| Formula | Symmetry | Case | Functional | Isotropic ¹⁷O hyperfine constant A_iso [MHz] | Axial component of the ¹⁷O hyperfine tensor, (A∥ − A_iso)/2 [MHz] | Electric quadrupole interaction constant eQV_zz/h of O-17 [MHz] | EFG asymmetry parameter η | Atomic spin population (Voronoi partitioning) [electrons] | l = 0 projected spin population in the atom's PAW sphere [electrons] |
|---|---|---|---|---|---|---|---|---|---|
| monoclinic HfO2 | P21/c | Ca on Hf's site next to interstitial Cu, charge 0, spin 1/2, about C1 symmetry, nucleus: O with 1 Cu at 1.90 Å, 2 Hf at 2.06 to 2.14 Å and 1 Ca at 2.33 Å, 1.9 Å from the atom with the most spin | HSE06 hybrid DFT | -43.9 | -14.7 | -3.70 | 0.44 | 0.083 | 0.006 |